According to HSE06, the point defect v_{Si} in diamond cubic elemental silicon [Fd3̄m, no. 227] (charge +1, spin 1/2, about D2d symmetry, nucleus: Si with 3 Si at 2.34 to 2.40 Å, with the most spin, mean of 4 alike) (remark: the ground state is unsure; may not be the lowest state of this charge; not fully relaxed; not the lowest state that a search found; the isotropic part lacks core polarization) has an A_iso(²⁹Si) of -113 MHz and an axial spin-dipolar term b of the ²⁹Si A-tensor (A∥ = a_iso + 2b) of -17.1 MHz.